| Crystal | Space group | System | Functional | Remark | Isotropic ¹⁴N hyperfine coupling a [MHz] | Axial ¹⁴N hyperfine coupling b (A∥ = a + 2b) [MHz] | Quadrupole coupling eQVzz/h of ¹⁴N [MHz] | Field-gradient asymmetry η | Net spin on the atom (in its Voronoi cell) [electrons] | Net s spin on the atom (in its PAW sphere) [electrons] |
|---|---|---|---|---|---|---|---|---|---|---|
| wurtzite AlN | P63mc | Mg on Al's site next to Zn on Al's site, charge +1, spin 3/2, about C1 symmetry, nucleus: N with 3 Al at 1.91 Å and 1 Mg at 2.25 Å, with the most spin | HSE06 hybrid DFT | the ground state is unsure | 5.40 | 10.3 | 5.17 | 0.02 | 0.658 | 0.014 |